Compound	Symmetry	Method	Volume per atom [Å³ per atom]
ordered ZnS0.5Se0.5	#122	hybrid DFT (HSE06)	21.5
ordered Mg0.8Zn0.2Se	#119	SevenNet-l3i5 (machine-learned potential)	26.4